Within r²SCAN, with independent particles, TiV₃ (#225) is found to have an optical constant k of the film at 248 nm of 3.25 and a thin-film refractive index (n) at λ = 248 nm of 1.22.